formula  case  theory  remark  Bader charge of Hf (ground state) [e]  Bader charge of Hf (with the core hole, counting its charge) [e]
fluorinated (001)-oriented m-HfO<sub>2</sub> slab with 7.6 bridge-bonded F atoms per nm²  surface Hf atom (bonded to 5 O and 2 F, and to O of the adsorbate; 1.4 Å below the adsorbate-free surface's top heavy atom) beside reacted hexafluoroacetylacetone (enol) (split into C5HF6O2 (on Hf) and H (on O)), coverage = 0.95/nm2  r2SCAN on r2SCAN+rVV10 geometries  one of several forms of this termination; the surface is metastable, as it has a lower form; other products may be lower  2.74  2.91